Calculated properties

| formula | symmetry | case | method | remark | result |
|---|---|---|---|---|---|
| AgCuNiSn | Ama2 | (010) surface, 13.4 Å film | DFT (r2SCAN) | - | work function 4.44 eV |
| rhombohedral FeLa2LiO6 | R-3, #148 | Sc replacing La (ScLa), substitution level 1/8 | DFT (PBEsol) | not the ground state | substitution energy 1.33 eV |
| SrRh2B2 | Fddd | Ta substituting for Sr, 1 in 8 | DFT (r2SCAN) | - | substitution energy 4.31 eV |
| orthorhombic Co2Cu2MgY | Imm2, #44 | - | WC | - | magnetic moment 0.27 μB/atom |
| cubic ordered Mg0.75Zn0.25Se | P-43m, #215 | - | DFT (PBEsol) | - | elastic constant C44 24.59 GPa; Poisson's ratio (Hill average) 0.349 |
| tetragonal C4HgN4Se4Zn | I-4, #82 | Si replacing C (SiC), substitution level 1/8 | DD-r²SCANH | - | computed widest gap near the Fermi level 3.930 eV; computed gap between filled and empty levels 3.930 eV |
| tetragonal Br5ClCs2Ir | I4mm, #107 | neutral antisite Cl on the Br sublattice (ClBr) (site 2 of 2), simulation box of 36 atoms | hybrid DFT (HSE06) | - | spin polarisation near the Fermi level -78.32 %; net spin moment of the cell 4 μB; largest spin moment on one atom 0.679 μB |
| tetragonal B2BaIr2 | I4/mmm, #139 | (101) slab, slab thickness = 3.7 Å | DFT (r2SCAN) | - | surface energy 1.48 J/m2 |
| hexagonal CScTeY | P63mc, #186 | - | DFT (r2SCAN) | - | density of states within about 0.2 eV of the Fermi level 0.156 states/eV per atom |
| trigonal Ba3MnO9Ti2 | P-3m1, #164 | neutral vacant Ba site (VBa) (site 2 of 2), simulation box of 30 atoms | hybrid DFT (HSE06) | - | computed widest gap near the Fermi level 0.812 eV; computed gap between filled and empty levels 0.000 eV; net spin moment of the cell 6 μB; largest spin moment on one atom 2.881 μB |
| hexagonal Ga2HfPd4Sc | P-6m2, #187 | - | DFT (r2SCAN) | - | lattice constant a 4.272 Å; lattice constant c 8.550 Å |
| hexagonal Al5Ba4CaSn | P-6m2, #187 | neutral vacant Ba site (VBa) (14-fold site), vs. pure elements, 33 atoms/cell | hybrid DFT (HSE06) | doubtful: it includes the strain energy of another functional's geometry | formation energy 1.77 eV |
| trigonal C6Cr3Mo2W | P3m1, #156 | neutral vacant Mo site (VMo) (site 1 of 2), simulation box of 48 atoms | MN15-L | - | density of states within about 0.4 eV of the Fermi level 0.307 states/eV per atom |
| hexagonal In2PtY6 | P-62m, #189 | Pb replacing In (PbIn), substitution level 1/6 | DFT (r2SCAN) | - | lattice constant a 8.672 Å; lattice constant c 3.907 Å; mean distance from the doped site to its 9 nearest neighbours 3.317 Å; change in volume per atom 0.103 % |
| Sc2Ga2GeO8 | C2/m | neutral Sc vacancy, 26-atom cell | DFT (r2SCAN) | - | net spin moment of the cell 3 μB; largest spin moment on one atom 0.796 μB |
| AuGaTe2 | Ibam | sheet, 2 layers | PET-OMAD-S+D3(BJ) (machine-learned potential) | - | cleavage energy 0.84 J/m2 |